Simulation summary

According to r2SCAN+rVV10 with HSE06 band edges, the point defect H_i in monoclinic Bi2AgSe3Cl in No. 11 (in the growth that favours it most) has a formation energy with Fermi level in mid gap of 1.33 eV.